Calculated properties

Ni5RhCu2 (space group Immm) | r²SCAN | zz component of the Rh electric-field-gradient tensor in its principal axis system: -1.53 ×10²¹ V/m² | (Vxx − Vyy)/Vzz at the Rh site: 0.86
V4FeGaC2 (space group P-6m2) | r²SCAN | zz component of the Fe electric-field-gradient tensor in its principal axis system: -8.98 ×10²¹ V/m² | (Vxx − Vyy)/Vzz at the Fe site: 0.00 | zz component of the Ga electric-field-gradient tensor in its principal axis system: -12.4 ×10²¹ V/m² | (Vxx − Vyy)/Vzz at the Ga site: 0.00 | absolute value of eQV_zz/h at the gallium nucleus: 51.1 MHz | highest Ga NQR frequency: 25.5 MHz
CoGeTeO6 (space group P-31c) | r2SCAN+U | zz component of the Co electric-field-gradient tensor in its principal axis system: 8.89 ×10²¹ V/m² | (Vxx − Vyy)/Vzz at the Co site: 0.00 | absolute value of eQV_zz/h at the cobalt nucleus: 90.3 MHz | highest Co NQR frequency: 19.3 MHz | zz component of the Ge electric-field-gradient tensor in its principal axis system: 2.32 ×10²¹ V/m² | (Vxx − Vyy)/Vzz at the Ge site: 0.00
Mg2RuIr5B2 (space group P4/mbm) | r²SCAN | zz component of the Mg electric-field-gradient tensor in its principal axis system: 0.32 ×10²¹ V/m² | (Vxx − Vyy)/Vzz at the Mg site: 0.57 | absolute value of eQV_zz/h at the magnesium nucleus: 1.56 MHz | highest Mg NQR frequency: 0.442 MHz | zz component of the Ru electric-field-gradient tensor in its principal axis system: 3.28 ×10²¹ V/m² | (Vxx − Vyy)/Vzz at the Ru site: 0.00
K3ReClF6 (space group P4/mbm) | r²SCAN | zz component of the Re electric-field-gradient tensor in its principal axis system: 6.19 ×10²¹ V/m² | (Vxx − Vyy)/Vzz at the Re site: 0.42 | absolute value of eQV_zz/h at the rhenium nucleus: 290 MHz | highest Re NQR frequency: 84.3 MHz | zz component of the Cl electric-field-gradient tensor in its principal axis system: 0.91 ×10²¹ V/m² | (Vxx − Vyy)/Vzz at the Cl site: 0.00
NaIn2AlCl6 (space group P-3m1) | r2SCAN+rVV10 | zz component of the Na electric-field-gradient tensor in its principal axis system: -0.51 ×10²¹ V/m² | (Vxx − Vyy)/Vzz at the Na site: 0.00 | absolute value of eQV_zz/h at the sodium nucleus: 1.29 MHz | highest Na NQR frequency: 0.646 MHz | zz component of the In electric-field-gradient tensor in its principal axis system: -1.26 ×10²¹ V/m² | (Vxx − Vyy)/Vzz at the In site: 0.00
Li4ScOsO6 (space group C2) | r²SCAN | zz component of the Sc electric-field-gradient tensor in its principal axis system: 1.01 ×10²¹ V/m² | (Vxx − Vyy)/Vzz at the Sc site: 0.31 | absolute value of eQV_zz/h at the scandium nucleus: 5.39 MHz | highest Sc NQR frequency: 1.14 MHz
La21Fe8Sn7C12 (space group Fm-3m) | r²SCAN | zz component of the Fe electric-field-gradient tensor in its principal axis system: 4.26 ×10²¹ V/m² | (Vxx − Vyy)/Vzz at the Fe site: 0.03 | zz component of the C electric-field-gradient tensor in its principal axis system: 1.07 ×10²¹ V/m² | (Vxx − Vyy)/Vzz at the C site: 0.67
RbInGa2Br8 (space group P-3) | r2SCAN+rVV10 | zz component of the Rb electric-field-gradient tensor in its principal axis system: 0.179 ×10²¹ V/m² | (Vxx − Vyy)/Vzz at the Rb site: 0.00 | absolute value of eQV_zz/h at the rubidium nucleus: 0.577 MHz | highest Rb NQR frequency: 0.288 MHz | zz component of the In electric-field-gradient tensor in its principal axis system: -3.08 ×10²¹ V/m² | (Vxx − Vyy)/Vzz at the In site: 0.00
TaNiRuZn (space group I-4m2) | r²SCAN | zz component of the Zn electric-field-gradient tensor in its principal axis system: 0.12 ×10²¹ V/m² | (Vxx − Vyy)/Vzz at the Zn site: 0.00 | absolute value of eQV_zz/h at the zinc nucleus: 0.364 MHz | highest Zn NQR frequency: 0.109 MHz
W2MoMnB4 (space group Pmm2) | r²SCAN | zz component of the Mo electric-field-gradient tensor in its principal axis system: 1.93 ×10²¹ V/m² | (Vxx − Vyy)/Vzz at the Mo site: 0.80 | absolute value of eQV_zz/h at the molybdenum nucleus: 1.03 MHz | highest Mo NQR frequency: 0.280 MHz | zz component of the Mn electric-field-gradient tensor in its principal axis system: -1.57 ×10²¹ V/m² | (Vxx − Vyy)/Vzz at the Mn site: 0.09
Cs2NaCmAt6 (space group Fm-3m) | r2SCAN+rVV10 | zz component of the Cs electric-field-gradient tensor in its principal axis system: 0.00 ×10²¹ V/m² | zz component of the Na electric-field-gradient tensor in its principal axis system: 0.00 ×10²¹ V/m² | zz component of the At electric-field-gradient tensor in its principal axis system: 25.7 ×10²¹ V/m² | (Vxx − Vyy)/Vzz at the At site: 0.00
RaPu(PO4)2 (space group C2/c) | r2SCAN+U | zz component of the Ra electric-field-gradient tensor in its principal axis system: -16.9 ×10²¹ V/m² | (Vxx − Vyy)/Vzz at the Ra site: 0.76 | zz component of the P electric-field-gradient tensor in its principal axis system: -0.70 ×10²¹ V/m² | (Vxx − Vyy)/Vzz at the P site: 0.89
ScZrFe (space group C2/m) | r²SCAN | zz component of the Sc electric-field-gradient tensor in its principal axis system: -1.50 ×10²¹ V/m² | (Vxx − Vyy)/Vzz at the Sc site: 0.18 | absolute value of eQV_zz/h at the scandium nucleus: 7.97 MHz | highest Sc NQR frequency: 1.70 MHz | zz component of the Zr electric-field-gradient tensor in its principal axis system: 3.94 ×10²¹ V/m² | (Vxx − Vyy)/Vzz at the Zr site: 0.88
Ni3RhB2 (space group C2/m) | r²SCAN | zz component of the Rh electric-field-gradient tensor in its principal axis system: -1.19 ×10²¹ V/m² | (Vxx − Vyy)/Vzz at the Rh site: 0.00
RbAcSeS (space group R3m) | r2SCAN+rVV10 | zz component of the Rb electric-field-gradient tensor in its principal axis system: -2.55 ×10²¹ V/m² | (Vxx − Vyy)/Vzz at the Rb site: 0.00 | absolute value of eQV_zz/h at the rubidium nucleus: 8.25 MHz | highest Rb NQR frequency: 4.12 MHz | zz component of the Ac electric-field-gradient tensor in its principal axis system: 12.6 ×10²¹ V/m² | (Vxx − Vyy)/Vzz at the Ac site: 0.00
LaFeSn (space group P4/nmm) | r²SCAN | zz component of the La electric-field-gradient tensor in its principal axis system: -2.77 ×10²¹ V/m² | (Vxx − Vyy)/Vzz at the La site: 0.84 | absolute value of eQV_zz/h at the lanthanum nucleus: 13.8 MHz | highest La NQR frequency: 2.74 MHz | zz component of the Fe electric-field-gradient tensor in its principal axis system: -3.37 ×10²¹ V/m² | (Vxx − Vyy)/Vzz at the Fe site: 0.63
Na2LiHgF6 (space group P1) | r²SCAN | zz component of the Li electric-field-gradient tensor in its principal axis system: -0.191 ×10²¹ V/m² | (Vxx − Vyy)/Vzz at the Li site: 0.07 | absolute value of eQV_zz/h at the lithium nucleus: 0.185 MHz | highest Li NQR frequency: 0.092 MHz
β-quartz GeO2 | r²SCAN | zz component of the Ge electric-field-gradient tensor in its principal axis system: 0.79 ×10²¹ V/m² | (Vxx − Vyy)/Vzz at the Ge site: 0.47 | absolute value of eQV_zz/h at the germanium nucleus: 3.73 MHz | highest Ge NQR frequency: 0.611 MHz | zz component of the O electric-field-gradient tensor in its principal axis system: 14.1 ×10²¹ V/m² | (Vxx − Vyy)/Vzz at the O site: 0.21
Fr4BeBi2 (space group R-3m) | r2SCAN+rVV10 | zz component of the Be electric-field-gradient tensor in its principal axis system: -1.05 ×10²¹ V/m² | (Vxx − Vyy)/Vzz at the Be site: 0.00 | absolute value of eQV_zz/h at the beryllium nucleus: 1.34 MHz | highest Be NQR frequency: 0.671 MHz | zz component of the Bi electric-field-gradient tensor in its principal axis system: -6.83 ×10²¹ V/m² | (Vxx − Vyy)/Vzz at the Bi site: 0.00
Hg7InS6Cl5 (space group P-1) | r2SCAN+rVV10 | zz component of the In electric-field-gradient tensor in its principal axis system: -3.04 ×10²¹ V/m² | (Vxx − Vyy)/Vzz at the In site: 0.81 | absolute value of eQV_zz/h at the indium nucleus: 56.7 MHz | highest In NQR frequency: 8.93 MHz
Ta4FeRu3 (space group I4/mmm) | r²SCAN | zz component of the Ta electric-field-gradient tensor in its principal axis system: -3.26 ×10²¹ V/m² | (Vxx − Vyy)/Vzz at the Ta site: 0.92 | absolute value of eQV_zz/h at the tantalum nucleus: 250 MHz | highest Ta NQR frequency: 48.8 MHz | zz component of the Fe electric-field-gradient tensor in its principal axis system: 0.97 ×10²¹ V/m² | (Vxx − Vyy)/Vzz at the Fe site: 0.00
ScSn2 (space group Cmmm) | r²SCAN | zz component of the Sc electric-field-gradient tensor in its principal axis system: 0.71 ×10²¹ V/m² | (Vxx − Vyy)/Vzz at the Sc site: 0.04 | absolute value of eQV_zz/h at the scandium nucleus: 3.77 MHz | highest Sc NQR frequency: 0.807 MHz
SrPoO3·H2O (space group P21/c) | r2SCAN+rVV10 | zz component of the Sr electric-field-gradient tensor in its principal axis system: 4.53 ×10²¹ V/m² | (Vxx − Vyy)/Vzz at the Sr site: 0.80 | absolute value of eQV_zz/h at the strontium nucleus: 33.4 MHz | highest Sr NQR frequency: 5.27 MHz | zz component of the Po electric-field-gradient tensor in its principal axis system: -75.6 ×10²¹ V/m² | (Vxx − Vyy)/Vzz at the Po site: 0.14